Calculated properties

| Crystal | Space group | System | Theory | Remark | Result |
|---|---|---|---|---|---|
| Sn2CuAg5 | Pm, monoclinic | under uniaxial strain of +3% in the [100] direction, other dimensions fixed | PBE | - | density of states within about 0.2 eV of the Fermi level 0.309 states/eV per atom; energy relative to the unstrained cell 5.255 meV/atom; uniaxial stress, positive in tension 2.849 GPa |
| PdIn2 | R3m | - | PBE | - | density 8.693 g/cm³; mean distance to the nearest neighbour 2.793 Å; lattice constant a 3.346 Å; lattice constant c 19.86 Å; mean distance from the Pd site to its 6 nearest neighbours 2.796 Å |
| ordered ReS0.5Se1.5 | - | two-dimensional crystal | PBEsol | doubtful | work function 4.43 eV |
| AuLuPF | R3m, rhombohedral | - | optB88-vdW | - | density of states within about 0.2 eV of the Fermi level 0.288 states/eV per atom; mean Fermi velocity 3.308 10⁵ m/s |